Simulation summary

Compound  Space group  Case  Method  Remark  Result
Al2PAs  R-3m  -  r2SCAN  -  mean density of states in a window of roughly ±0.2 eV centred on EF 0.277 states/eV per atom
NiV  P21/m  uniaxially strained by +1.6% along [010]  r2SCAN  -  mean density of states in a window of roughly ±0.2 eV centred on EF 1.180 states/eV per atom; average electron speed at the Fermi level 2.553 10⁵ m/s; total energy per atom referenced to zero strain 2.951 meV atom⁻¹; uniaxial normal stress (compression negative) 4.942 GPa
CrPb3SeTe3  R3m  -  r²SCAN+rVV10  -  mean density of states in a window of roughly ±0.2 eV centred on EF 0.423 states/eV per atom; degree of spin polarisation around EF 99.93 %; largest on-site spin moment 3.967 μB
BiIn2SbTe6  Cm  +2.25% shear strain between [100] and [010]  r²SCAN+D3(BJ)  doubtful: the k-mesh, or the interpolation on it, may be too coarse  mean density of states in a window of roughly ±0.2 eV centred on EF 0.080 states/eV per atom
Rh2CuSn  P4/mmm  -  LDA  -  mean density of states in a window of roughly ±0.2 eV centred on EF 0.608 states/eV per atom; average electron speed at the Fermi level 2.811 10⁵ m/s
Ga2Ag2LaSr  P-3m1  -  WC  -  mean density of states in a window of roughly ±0.2 eV centred on EF 0.946 states/eV per atom
Ga2CdNb  P4/mmm  -  HSE06  -  mean density of states in a window of roughly ±0.2 eV centred on EF 0.455 states/eV per atom; average electron speed at the Fermi level 5.441 10⁵ m/s
Al2Ag3Zn3  P-62m  -  LDA  -  mean density of states in a window of roughly ±0.2 eV centred on EF 0.337 states/eV per atom
Cd4MgAgLa  P4/mmm  -  LDA  -  mean density of states in a window of roughly ±0.2 eV centred on EF 0.728 states/eV per atom
NiRuNbW  Pmmm  -  SCAN  -  mean density of states in a window of roughly ±0.2 eV centred on EF 0.674 states/eV per atom; average electron speed at the Fermi level 5.316 10⁵ m/s
SnVS2Te2  P3m1  -  r²SCAN+D3(BJ)  -  mean density of states in a window of roughly ±0.2 eV centred on EF 0.345 states/eV per atom; degree of spin polarisation around EF 63.61 %; largest on-site spin moment 1.638 μB
Ga3Co4Ge  P4/mmm  -  HSE06  -  mean density of states in a window of roughly ±0.2 eV centred on EF 0.317 states/eV per atom; degree of spin polarisation around EF -16.72 %; largest on-site spin moment 1.075 μB
Cu4Al  C2/m  -  vdW-DF3-opt2  -  mean density of states in a window of roughly ±0.2 eV centred on EF 0.294 states/eV per atom
CuSr2O2F2  I4/mmm  -  vdW-DF2  -  mean density of states in a window of roughly ±0.2 eV centred on EF 0.111 states/eV per atom
rock-salt TaC  Fm-3m  +0.8% isotropic strain within the (110) plane  HSE06  -  mean density of states in a window of roughly ±0.2 eV centred on EF 0.253 states/eV per atom; average electron speed at the Fermi level 11.82 10⁵ m/s; total energy per atom referenced to zero strain 3.091 meV atom⁻¹; mean in-plane normal stress in the tension-positive convention 5.609 GPa
GaPdRh2  I4/mmm  -  r2SCAN  -  mean density of states in a window of roughly ±0.2 eV centred on EF 1.232 states/eV per atom; average electron speed at the Fermi level 2.357 10⁵ m/s; direction-averaged ωp 4.156 eV; Drude plasma frequency for light polarized in the basal plane 4.216 eV; bare c-axis plasma frequency ωp,c 4.033 eV; directionally averaged resistivity–mean free path product 8.860 10⁻¹⁶ Ω m²